Simulation summary

crystal	space group	case	theory	result
HfTaTiO6	No. 44	-	DFT-PBEsol	mean density of states in a window of roughly ±0.2 eV centred on EF 0.574 states/eV per atom; spin polarisation near the Fermi level 91.35 %; maximum site-projected spin moment 0.740 Bohr magnetons
TaGeSi	No. 8	-	DFT (LDA)	mean density of states in a window of roughly ±0.2 eV centred on EF 0.264 states/eV per atom
Hf2Zr2NbN5	No. 139	+2% biaxial strain in the (110) plane	DFT (r2SCAN)	mean density of states in a window of roughly ±0.2 eV centred on EF 0.298 states/eV per atom; E_strained − E_unstrained 17.55 meV atom⁻¹; average of the two in-plane principal stresses (tension taken as positive) 11.70 GPa
TiN	P63/mmc	-	DFT (LDA)	mean density of states in a window of roughly ±0.2 eV centred on EF 0.355 states/eV per atom
Co3RuSi4	R3	-	DFT-PBEsol	mean density of states in a window of roughly ±0.2 eV centred on EF 0.594 states/eV per atom; spin polarisation near the Fermi level -38.48 %; maximum site-projected spin moment 0.256 Bohr magnetons
hcp Ta	-	-	DFT-PBEsol	mean density of states in a window of roughly ±0.2 eV centred on EF 1.257 states/eV per atom; E − E_bcc 289.4 meV atom⁻¹
SbNbBi2I2	P-6m2	-	DFT-PBE	mean density of states in a window of roughly ±0.2 eV centred on EF 0.709 states/eV per atom
Ti2SiGe	No. 47	-	LAK	mean density of states in a window of roughly ±0.2 eV centred on EF 0.527 states/eV per atom
HfTiN2	No. 12	-	DFT-PBEsol	mean density of states in a window of roughly ±0.2 eV centred on EF 0.394 states/eV per atom
Ni2PtPd	No. 123	-	SCAN	mean density of states in a window of roughly ±0.2 eV centred on EF 0.969 states/eV per atom; average Fermi velocity 3.597 10⁵ m/s; spin polarisation near the Fermi level -66.02 %; maximum site-projected spin moment 1.009 Bohr magnetons
TaW	Cmmm	-0.75% uniaxial strain along [001]	DFT-PBE	mean density of states in a window of roughly ±0.2 eV centred on EF 0.751 states/eV per atom; average Fermi velocity 6.343 10⁵ m/s; E_strained − E_unstrained 0.682 meV atom⁻¹; σ_uniaxial (tensile > 0) -1.592 GPa
ZrW2TiSi4	No. 25	at 4 GPa	LAK	mean density of states in a window of roughly ±0.2 eV centred on EF 0.366 states/eV per atom
CdPbPSb	No. 160	-	DFT (r2SCAN)	mean density of states in a window of roughly ±0.2 eV centred on EF 0.355 states/eV per atom; average Fermi velocity 4.519 10⁵ m/s
rock-salt ZrN	-	+1.5% biaxial strain in the (001) plane	DFT-PBE	mean density of states in a window of roughly ±0.2 eV centred on EF 0.345 states/eV per atom; average Fermi velocity 9.794 10⁵ m/s; E_strained − E_unstrained 9.037 meV atom⁻¹; average of the two in-plane principal stresses (tension taken as positive) 7.936 GPa
Ni3PSn2Cl	No. 160	+1% uniaxial strain along [11-20]	DFT-PBE	mean density of states in a window of roughly ±0.2 eV centred on EF 0.490 states/eV per atom; E_strained − E_unstrained 0.335 meV atom⁻¹; σ_uniaxial (tensile > 0) 0.699 GPa
Ga3AlN2P2	No. 8	+1.5% shear strain between [010] and [100]	WC	mean density of states in a window of roughly ±0.2 eV centred on EF 0.086 states/eV per atom; E_strained − E_unstrained 0.497 meV atom⁻¹; shearing stress (τ) 0.683 GPa